crystal & symmetry & method & volume [Å³/atom] \\
\hline
ReAl2 & Immm & r2SCAN meta-GGA & 14.3 \\